gas-phase reaction In(acac)3 + HF → InF(acac)2 + Hacac, acac: acetylacetonato
functional: transition-state theory on PBE0-D3(BJ)
remark: not checked against measurements; the saddle lies below the separated products; the barrier from the reactants' complex may be much higher
common logarithm of the pseudo-unimolecular rate constant in s⁻¹ at 200 °C with the co-reactant at 100 Pa: 1.0
common logarithm of the pseudo-unimolecular rate constant in s⁻¹ at 300 °C with the co-reactant at 100 Pa: 1.2
common logarithm of the pseudo-unimolecular rate constant in s⁻¹ at 400 °C with the co-reactant at 100 Pa: 1.3